Calculated properties

PBEsol predicts that Cd3Hg2STe4 (Imm2) has an E_f of -0.3 eV per atom.
SevenNet-0 (machine-learned potential) predicts that Hf2GeTiO8 (#35) has an E_f of -2.9 eV per atom.